DFT results

Calculations on monoclinic La1 O12 Rb1 Si2 Te2 in C2 with r2SCAN+rVV10 yield a density of 4.62 g/cm³, an energy above competing phases of 117 meV/atom and a cohesive energy of 5.18 eV/atom.

Calculations on monoclinic La2 Lu1 S11 Zr5 in Cm with r2SCAN yield a density of 5.20 g/cm³, an energy above competing phases of 46 meV/atom, a cohesive energy of 5.91 eV/atom and a states at Fermi level of 0.37 per eV per atom.